Calculated properties

| Compound | Space group | Case | Method | Remark | Result |
|---|---|---|---|---|---|
| trigonal In₃N₂Sb | P31m, No. 157 | under uniaxial strain of +2% in the [0001] direction, other dimensions fixed | GGA-PBEsol | - | electronic density of states near the Fermi level (within about 0.4 eV) 0.238 states/eV per atom; strain-induced change in total energy 3.515 meV per atom; uniaxial stress (tension positive) 2.801 GPa |
| tetragonal Li₈Pt | I4/mmm, No. 139 | - | PET-OMat-S (machine-learned potential) | without LO-TO splitting | maximum zone-center phonon frequency (no LO-TO splitting) 405 1/cm |
| V6Zn2N | P4/mmm | on the lattice of Ni6Zn2N | DFT-LDA | - | electronic density of states near the Fermi level (within about 0.2 eV) 0.765 states/eV per atom |
| Sr2PtCd | R3m | - | rMS-RPBEl | doubtful: it includes the strain energy of another functional's geometry | ΔEf -0.5 eV atom⁻¹ |